Calculated properties

compound; theory; result
Ba2ZnAs2(010) with a Ba3In2O6(001) overlayer; r2SCAN+rVV10 with HSE06 band edges; "valence band step from Ba2ZnAs2 to Ba3In2O6 -2.04 eV; conduction band step from Ba2ZnAs2 to Ba3In2O6 -1.04 eV"
Si(100) with a LiCoO2(10-14) overlayer; r2SCAN+rVV10 with HSE06 band edges; "valence band step from Si to LiCoO2 -1.82 eV; conduction band step from Si to LiCoO2 1.31 eV"
Ge(100) with a K3P(0001) overlayer; r2SCAN+rVV10 with HSE06 band edges; "valence band step from Ge to K3P -0.804 eV; conduction band step from Ge to K3P -0.602 eV"
ZrSe2(0001) with a BiO2(111) overlayer; r2SCAN+rVV10 with HSE06 band edges; "valence band step from ZrSe2 to BiO2 -1.46 eV; conduction band step from ZrSe2 to BiO2 -0.000585 eV"